{"formula": "TaCrN2", "sg": "Imm2", "xc": "r²SCAN", "DOS within ~0.2 eV of E_F [states/eV per atom]": 0.526, "⟨v_F⟩ [10⁵ m/s]": 2.722}
{"formula": "orthorhombic InCuO", "sg": "Pma2, no. 28", "xc": "AM05", "remark": "doubtful: it includes the strain energy of another functional's geometry", "formation energy [eV per atom]": -0.38}
{"formula": "quartz-type GaAsO4", "case": "under biaxial strain of +1.5% in the (11-20) plane", "xc": "GGA-PBE", "electron band mass [m₀]": 0.45}
{"formula": "orthorhombic TiWCu6", "sg": "Pmm2, no. 25", "xc": "rSCAN", "DOS within ~0.2 eV of E_F [states/eV per atom]": 0.361}
{"formula": "trigonal AlNO4", "sg": "P3121, no. 152", "case": "under +3% shear between [0001] and [1-100]", "xc": "PET-MAD-S 1.6 (machine-learned potential)", "strain energy [meV per atom]": 1.524, "tangential stress [GPa]": 1.589}
{"formula": "NiAs-type CrTe", "case": "under biaxial strain of +1% in the (0001) plane", "lab value": "unstrained CrTe (P63/mmc): saturation moment per atom 1.2 μB (extrapolated to 0 K)", "xc": "r²SCAN", "remark": "not the ground state", "magnetization M [μB/atom]": 0.00}
{"formula": "CaCoOS", "sg": "Pmmm", "xc": "GGA-PBE", "density ρ [g/cm³]": 3.654, "avg. NN distance r_NN [Å]": 2.193, "lattice parameter a [Å]": 3.784, "b-axis length [Å]": 3.865, "length of lattice vector c [Å]": 4.570, "mean distance between the cobalt site and the 4 closest atoms [Å]": 2.089}
{"formula": "beta-Ga2O3", "sg": "C2/m, no. 12", "lab value": "smallest direct gap 4.9 eV (β, ARPES)", "xc": "PBE0@PBE", "calculated minimum direct energy gap [eV]": 4.418}